Computed values

According to r²SCAN, the Y-Ag compound YAg2 (I4/mmm) has a mean imaginary dielectric constant ε₂ due to interband transitions at wavelengths of 800 to 2500 nm of 14. At the r²SCAN level, Na3NiRh3S8 (sodium nickel rhodium sulfide) (R-3m) shows a hole effective mass in the ab plane of 3.0 m₀ and a hole effective mass along c of 1.7 m₀. At the r2SCAN shifted to the HSE06 gap level, Li3Rh2IrO6 (lithium rhodium iridium oxide) (C2/m) shows a threshold energy for direct absorption of 1 per micrometer of 3.00 eV, a calculated E_onset − Eg of 0.04 eV, a threshold energy for direct absorption of 10 per micrometer of 3.37 eV, a direct absorption coefficient at 589 nm of 0.00 per μm and a theoretical maximum power conversion efficiency of a 0.5 μm thick solar cell from direct absorption of 4.5 %. At the r²SCAN level, WNi14Ge (tungsten nickel germanide) (P4/mmm) shows a volume of 10.9 Å³ per atom. According to r2SCAN + spin-orbit coupling, Ba3SrGe2 (barium strontium germanide) (Ibam) has a spin splitting ΔEVB of 0.00 meV, a linear-in-k valence-band spin-splitting parameter of 0.00 eV Å, a conduction-band spin splitting of 0.00 meV and a conduction-band spin-splitting coefficient α of 0.00 eV Å. According to r²SCAN, C14 YMg2 (P63/mmc) has a bandwidth of hyperbolic dispersion of 0.00 eV and a mean imaginary dielectric constant ε₂ due to interband transitions at wavelengths of 800 to 2500 nm of 39. At the r2SCAN+rVV10 level, Cs2Y2Te3Se (P3m1) shows a volume of 36.9 Å³ per atom. According to r²SCAN, the Ba-Pt-In compound Ba3Pt8In (R3m) has a bare conduction-electron plasma energy Ep of 3.16 eV, a smallest principal value of unscreened ħω_p of 3.06 eV, a position of the lowest plasmon resonance of 11.70 eV, an αs (opaque sample) of 46 %, a luminous transmittance T_lum for a 10 nm thin film of 20 % and a bandwidth of hyperbolic dispersion of 0.00 eV. At the r²SCAN level, CaAu8Al2 (C2/m) shows a bare plasma frequency ωpl of 5.12 eV, an RMS Fermi velocity of 8.45 ×10⁵ m/s, a λ × ρ0 of 16.8 ×10⁻¹⁶ Ω m², a minimum plasma frequency of 3.85 eV, a maximum plasma frequency of 6.37 eV and a ρ0λ along the best axis of 11.6 ×10⁻¹⁶ Ω m². At the r²SCAN level, the Mg-Pt-Hg compound Mg3Pt2Hg (P4/mmm) shows a color coordinate L* of 89, a CIELAB a* of 1, a CIE b* of 5 and a C* value in CIELAB color space of 5. At the r2SCAN shifted to the HSE06 gap level, Fr2Cu3ZrF12 (R-3m) shows a threshold energy for direct absorption of 1 per micrometer of 5.00 eV, a calculated E_onset − Eg of 0.29 eV, a threshold energy for direct absorption of 10 per micrometer of 5.76 eV, a direct absorption coefficient at 589 nm of 0.00 per μm and a theoretical maximum power conversion efficiency of a 0.5 μm thick solar cell from direct absorption of 0.0 %. At the r²SCAN level, the Fe-Co-Zn compound Fe8Co2Zn (C2/m) shows a Fe–Co nearest-neighbor distance of 2.44 angstrom, a shortest Fe–Fe distance of 2.47 angstrom and a Fe–Zn nearest-neighbor distance of 2.51 angstrom.